Calculated properties

Rb5RhTeO2 [P4/mmm] by BEEF-vdW => formation energy -1.03 eV/atom
hexagonal Cd<sub>3</sub>PtGa<sub>3</sub>Ge<sub>2</sub> [#189] by HSEsol => computed band gap 0.00 eV